Formula; Space group; System; expt.; Theory; Remark; Result
SbVSe4; P-6m2, no. 187; under biaxial strain of -2% in the (0001) plane; -; PBE+D3(BJ); -; "lattice parameter a 3.395 Å; c lattice constant 13.01 Å; density 6.250 g/cm3; average nearest-neighbor distance 2.641 Å; smallest first-neighbour distance of selenium 2.510 Å; distance from selenium to the furthest atom in its first coordination sphere 2.772 Å"
TiO2-II; Pbcn; +0.8% uniaxial strain along [001]; unstrained TiO2 (anatase, I41/amd): hole mass 0.8 m_e (298 K); DFT-PBEsol; -; "orientationally averaged effective hole mass (harmonic average) 1.427 m0; energy difference ΔE with respect to the unstrained lattice 0.480 meV atom⁻¹; σ_uniaxial (tensile > 0) 2.108 GPa"
PtIr3GeSi3; Pm, no. 6; -; -; MACE-MPA-0 (machine-learned potential); -; volume per atom 15 Å³/atom
ordered LiFeP0.5As0.5; P4mm, no. 99; -; -; MACE-MPA-0 (machine-learned potential); -; elastic stiffness coefficient c44 32.55 GPa
ordered GaP0.25As0.25Sb0.5; P3m1, no. 156; -; -; DFT-r2SCAN; -; volume per atom 25 Å³/atom
ordered Hf0.5Ti0.5S2; -; 2D sheet, under an in-plane biaxial strain of +3%; -; DFT-HSE06; -; CBM depth below vacuum 5.4 eV
2H-WSe2; P63/mmc; -; -; optB88-vdW; -; minimum optical phonon frequency ω_min at the Γ point (imaginary modes negative) 27.16 cm-1
boron nitride; -; 2D sheet, under an in-plane biaxial strain of +2.4%; -; DFT-PBE; -; CBM depth below vacuum 1.4 eV
MgSnO2; P4mm, no. 99; fixed CdSnO2 cell; -; DFT (LDA); -; me* 0.48 m0
B3AlP2Sb2; Amm2; -; -; HSE03; -; theoretical bandgap 0.0 eV
Ca2LaCP; P4mm; -; -; PBEsol+D3(BJ); -; volume per atom 23 Å³/atom
ordered MgSn0.5Si0.5O3; R3, no. 146; -; -; SevenNet-0+D3(BJ) (machine-learned potential); -; enthalpy of formation -2.5 eV/atom
Fe4Pt5Ni7; P-4m2, no. 115; sheared by +4.5% between the [100] and [001] axes; -; DFT (LDA); -; theoretical bandgap 0.0 eV
GaB2N2P; Amm2, no. 38; fixed AlB2N2P cell; -; PBE0; -; theoretical bandgap 2.3 eV
cubic perovskite AgMgF3; -; -; -; PET-MAD-S 1.6 (machine-learned potential); -; volume per atom 12 Å³/atom
ordered AlTe0.25Se0.25S0.5; P3m1, no. 156; -; -; r2SCAN+rVV10; doubtful: it includes the strain energy of another functional's geometry; enthalpy of formation -0.8 eV/atom